Calculated properties

* BaB₂SiTe₆ in P1, #1: PET-MAD-S 1.6 (machine-learned potential) VRH shear modulus G 16.39 GPa, VRH-averaged elastic modulus E 41.43 GPa, Voigt-Reuss-Hill Poisson ratio ν_VRH 0.264, longitudinal sound velocity vl (polycrystalline) 3.075 km s⁻¹, polycrystalline transverse sound velocity 1.741 km s⁻¹, Debye temperature from elastic wave velocities 187.1 K
* TiAg₂CdS₄ in I4̄, #82: PBEsol static dielectric constant κ 12.7
* Ca4N2ClI in R-3m, -2.4% biaxial strain in the (11-20) plane: r²SCAN lowest ω_opt(Γ) (< 0 if imaginary) 70.76 cm-1
* SnSSe in P3̄m1, #164: HSE06+D3(BJ) E_f -0.52 eV/atom